Formula & Symmetry & System & Theory & Remark & Result \\
\hline
(110)-oriented ordered W$_{0.5}$Mo$_{0.5}$Si$_{2}$ surface & P4/mmm & 9.0-Å-thick slab & optB88-vdW & - & density of states within about 0.2 eV of the Fermi level 0.446 states/eV per atom \\
chalcopyrite BeSiN2 & I-42d & neutral H interstitial, 32-atom cell, from the pure elements & PBE+D3(BJ) & doubtful: it includes the strain energy of another functional's geometry & formation energy 3.1 eV \\
SnMo$_{3}$ & P6$_{3}$/mmc & - & PBEsol & - & formation energy 0.1 eV per atom \\
(110)-oriented zinc-blende indium monobismuthide surface & - & 11.8-Å-thick slab & PBEsol & - & density of states within about 0.2 eV of the Fermi level 0.040 states/eV per atom \\